Computed values

crystal & system & functional & remark & result \\
\hline
Ge dangling bond (backed by two Si and one Ge) with added NH2 near the interface of SiO2 on relaxed Si0.5Ge0.5(001) & 0.9 Å from interface 1 on the Si$_{0.5}$Ge$_{0.5}$ side & DFT-HSE06 & one site in one model; the site was built around H, so may be tight; a lower structure may be missing; the passivant also bonds to other atoms; its rebonding leaves an atom further out short of a bond; not checked against measurements & binding energy (positive if bound) relative to a free NH$_2$ radical, charge +1 before and after 3.41 eV \\
Si dangling bond (backed by three C) with added NH2 near the interface of nitrided SiO2 on the polar faces of 4H-SiC & 0.7 Å from interface 1 into the 4H-SiC, Si-face (0001) 4H-SiC in contact with nitrided SiO$_2$ & HISS & one site in one model; the site was built around H, so may be tight; a lower structure may be missing; its depth differs with its charge; not checked against measurements & binding energy (positive if bound) relative to a free NH$_2$ radical, charge 0 before and after 4.56 eV; binding energy (positive if bound) relative to a free NH2 radical (Fermi level at the VBM of 4H-SiC) 2.74 eV; binding energy (positive if bound) relative to a free NH2 radical (Fermi level at mid-gap of 4H-SiC) 4.56 eV; binding energy (positive if bound) relative to a free NH2 radical (Fermi level at the CBM of 4H-SiC) 4.20 eV \\